MACE-MPA-0+D3(BJ) (machine-learned potential) run on Ca3 La1 N1 P2 (space group Immm) (remark: without LO-TO splitting) finished: top zone-centre optical mode = 438 cm^-1
N12-SX run on Nb5 W4 (space group P-3m1) finished: density of states N(E) averaged over approximately EF ± 0.2 eV = 0.662 states/eV per atom
SevenNet-l3i5 (machine-learned potential) run on Ba1 Ge1 O6 Te1 (space group P-6c2) finished: lowest zone-center optical phonon frequency (negative if imaginary) = 52.21 cm^-1
WC run on As3 B4 P1 (space group P-43m) finished: theoretical bandgap = 1.1 eV
DFT (PBEsol) run on ordered Cs₀.₅Na₁.₅S (space group P-4m2) finished: conduction-band effective mass = 0.30 mₑ
MS-B86bl run on Hf1 N2 O1 Zr1 (space group I4mm) (remark: doubtful) finished: conduction-band effective mass = 0.34 mₑ
r2SCAN meta-GGA run on SnSe2 (space group Fd-3m), on the lattice of SnS2 finished: ⟨dNN⟩ = 2.662 Å, ⟨dNN⟩ (Se site, 3-fold coordination) = 2.662 Å
DFT (PBEsol) run on Ce1 Sn1 (space group I4₁/amd) finished: unit-cell edge length a = 4.515 Å, c-axis length = 10.34 Å, ρ = 8.158 g/cm³, ⟨dNN⟩ = 3.192 Å, minimum distance from Sn to any other atom = 3.192 Å
r2SCAN meta-GGA run on Al1 Ir1 O4 (space group I4₁md), at 2.5 GPa finished: density of states N(E) averaged over approximately EF ± 0.4 eV = 0.299 states/eV per atom
DFT-LDA run on Co1 Fe4 Ni1 Pd2 (space group I4/mmm) finished: theoretical bandgap = 0.0 eV
HSE06 hybrid DFT run on Al3 Rh5 (space group Cmmm) (remark: doubtful: it includes the strain energy of another functional's geometry) finished: E_f = -1.0 eV/atom
MACE-MPA-0 (machine-learned potential) run on Mn1 Ni1 Pd4 (space group P-1) finished: isotropic shear modulus μ (Hill approximation) = 49.80 GPa, Young's modulus E in the Hill approximation = 134.4 GPa, maximum zone-centre vibrational frequency of the computational cell = 210.8 cm^-1, isotropic Poisson ratio (VRH) = 0.349, longitudinal wave velocity of the polycrystalline aggregate = 4.591 km s⁻¹, aggregate shear-wave velocity VS = 2.211 km s⁻¹
Stillinger-Weber (force field) run on Cd1 S2 Se1 Zn2 (space group R3m) finished: cell volume per atom = 22 Å3/atom
DFT (PBEsol) run on Au5 Cr3 (space group Cmmm), at 4 GPa (remark: not the ground state) finished: unit-cell edge length a = 7.122 Å, lattice constant b = 8.401 Å, c-axis length = 4.250 Å, ρ = 14.90 g/cm³, ⟨dNN⟩ = 2.714 Å, shortest center-to-vertex distance in the Cr coordination polyhedron = 2.649 Å
DFT-LDA run on CaV2O6 (space group P4/mmm) finished: theoretical bandgap = 0.0 eV
SOGGA run on TaB (space group Cmcm), +0.5% biaxial strain in the (001) plane finished: density of states N(E) averaged over approximately EF ± 0.2 eV = 0.209 states/eV per atom, mean magnitude of the group velocity on the Fermi surface = 6.730 10⁵ m/s, strain energy per atom = 1.056 meV atom⁻¹, mean in-plane stress σ∥ (positive = tensile) = 3.187 GPa